When the recoil ejection of Si from the surface of α-cristobalite SiO2(101) surface with 4.9 F atoms per nm² (kick along the outward normal to the Si atom, which has 4 Si-O bonds to the surface and lies 2.44 Å below the highest atom, 1.63 nm² cell at 0 K) is calculated with PBEsol on r2SCAN geometries (remark: not checked against measurements), the unrelaxed removal energy of neutral Si (all atoms fixed) is 21.97 eV.

When a surface Zn atom (bonded to 3 O, and to N of the adsorbate; 1.1 Å below the adsorbate-free surface's top heavy atom) beside the adsorbed product of the step O-H* + Sn(iPr)(NMe2)3 → O-Sn(iPr)(NMe2)2* + HNMe2 on hydroxylated wurtzite ZnO(0001) (5.6 bridging OH/nm²) (coverage 0.92 per nm²) is calculated with r2SCAN ΔSCF on r2SCAN+rVV10 geometries (remark: its lab check passed, but had no case like this; the slab has an unscreened polarization field; the slab's own field lowers the top's lines by roughly 0.2 eV against the substrate's; the product may have lower forms), the binding energy offset of the zinc 2p3/2 photoemission peak from the substrate's own peak is 0.09 eV and the Zn 2p3/2 XPS shift due to initial-state effects, measured from the substrate's own peak is 0.03 eV.

When the band of the symmetric W-F stretch of F bonded to Ru and W (one mode per cell) at the reacting site after the step WF6 → WF5* + F* on Ru(0001) covered by a quarter monolayer of hcp-hollow O in a (2×2) structure (1.0 nm² cell) is calculated with rev-vdW-DF2 (remark: not checked against measurements; the product may have lower forms), the I_IR per cell (E ⊥ surface) is 23 km/mol.

When a surface Al atom (bonded to 3 N, and to Br of the adsorbate; 1.8 Å below the adsorbate-free surface's top heavy atom) beside intact adsorbed HBr on AlN(0001) with 3/4 ML of F (1 ML = one per top-layer Al atom) (coverage 1.00 per nm²) is calculated with PBEsol ΔSCF on r2SCAN+rVV10 geometries (remark: its lab check passed, but had no case like this; the slab has an unscreened polarization field; the slab's own field lowers the top's lines by roughly 0.55 eV against the substrate's; at best metastable, as a reacted form is lower; a bond of the surface opens), the binding energy offset of the aluminum 2p3/2 photoemission peak from the substrate's own peak is 0.27 eV.

When a vacancy–Mg defect pair (V_{O}–Mg_{Hf}) in HfO2 in No. 29 (charge -1, spin 1/2, on the O site with 3 Hf at a mean 2.10 Å, about C1 symmetry, nucleus: O with 4 Hf at 2.10 to 2.32 Å, 2.2 Å from the atom with the most spin) is calculated with r2SCAN on HSE06 geometries (remark: the electron may be partly the host's own), the oxygen-17 quadrupole coupling constant (QCC) is -1.11 MHz and the spin-up minus spin-down electron count in the atom's Voronoi cell is 0.075 electrons.

When a Ce atom occupying a Hf lattice site (Ce_{Hf}) in zircon-type HfSiO4 is calculated with DD-RSH-CAM (remark: less sure for a partly filled d or f shell; the carriers may be the host's own; a charge may not be stable; not checked against measurements), the (-1/-2) defect level above the top of the valence band is 8.44 eV and the (-1/-2) defect level below the bottom of the conduction band is 0.45 eV.

We ran optB86b-vdW on r2SCAN geometries on W diffusing by the vacancy mechanism in NbAl3 in No. 139 (starting from W on Al's site and a vacancy of Al, whose lowest pair has W moved to Nb's site) (remark: not checked against measurements; an upper bound; activation energies built on it missed their lab check) and found that its migration barrier within the (001) plane is 1.22 eV, its upper bound on the migration barrier for three-dimensional diffusion is 1.76 eV and its highest transition-state energy among the impurity hops, referenced to the ground-state impurity–vacancy complex is 1.17 eV.

When a single Ni adatom at a B step (with a triangular microfacet) of Rh(111) is calculated with transition-state theory on PBEsol (remark: the same calculation in r2SCAN+rVV10 missed its lab check on barriers; only a scale, as the barrier is under 3 kT), the terrace site-to-site jump frequency per path at 400 °C is 1.2e+11 s⁻¹.

We ran rev-vdW-DF2 on a SiHCl3 adsorbate on Si-terminated NbSi2(10-12) bearing 16.3 F atoms nm⁻² (1.53 nm² cell) (remark: this method missed its lab check on clean surfaces; the surface itself rearranges; the layer has a lower arrangement that the search missed; may include a further rebuilding of the surface) and found that its E_ads (negative if bound) is -0.29 eV.

We ran r2SCAN+rVV10 on the reaction Si2H5* → SiH2* + SiH3* (decomposition of an adsorbed fragment; the group's SiH3 moves to a surface Ge atom that is three or more bonds from its site, and its Si atom bonds to a surface Ge atom that is two bonds from its site) at the two atoms of one dimer (Ge-Si2H5 and Ge-H) on Ge(001)-(2×1), bare except at the reaction site (2.56 nm² cell) (remark: other bonds change too; the reference surface relaxed to a lower form) and found that its zero-point correction to the activation barrier is -0.07 eV.

We ran transition-state theory on r2SCAN+rVV10 with RPBE's prefactor on a single P adatom on Ni(100) (remark: this method missed its lab check on barriers) and found that its per-path rate constant for hopping in the lowest-barrier direction at 25 °C is 6e-10 s⁻¹, its per-path rate constant for hopping in the lowest-barrier direction at 100 °C is 1.6e-05 s⁻¹, its per-path rate constant for hopping in the lowest-barrier direction at 250 °C is 1.8 s⁻¹ and its per-path rate constant for hopping in the lowest-barrier direction at 400 °C is 1100 s⁻¹.

We ran PBEsol ΔSCF on r2SCAN+rVV10 geometries on a C atom (bonded to H and 2 C; one of 4 alike) of intact adsorbed HfCp(NMe2)3 on clean β-Ga2O3(010) surface (coverage 0.73 per nm²) (remark: not checked against measurements; the surface is metastable, as it has a lower form; partly dissociated, with a bond stretched by over 18%; a bond of the surface opens) and found that its C 1s chemical shift ΔE_b against C with H, 2 C and Hf neighbours in HfCp(NMe2)3 vapour is -0.62 eV.

When a vacancy–Sn defect pair (V_{Ga}–Sn_{Ga}) in GaAs (charge 0, spin 1, about Cs symmetry, nucleus: Ga with 4 As at 2.44 to 2.47 Å, 2.44 Å from the atom with the most spin) is calculated with DD-PBE0 on HSE06 geometries (remark: probably depends on the cell's size; the isotropic part lacks core polarization), the A_iso(⁶⁹Ga) is -15.8 MHz and the ⁶⁹Ga anisotropic hyperfine parameter b (A∥ = a + 2b) is 1.08 MHz.

When SiH2Cl2(ads) → SiHCl2(ads) + H(ads) on CoSi2(111) (Si termination, Cl precoverage 9.0 nm⁻²) (1.12 nm² cell) is calculated with rev-vdW-DF2 (remark: the surface itself rearranges; the layer rearranges into a higher form than its reference, and a lower one may exist; may include a further rebuilding of the surface; a lower path may have been missed), the breaking Si-H bond distance at the TS is 1.78 Å, the imaginary frequency of the transition state (magnitude, rigid slab) is 795 cm^-1, the net Bader charge on the adsorbate in the activated complex is -0.16 e and the E_ZPE(TS) − E_ZPE(IS) is -0.09 eV.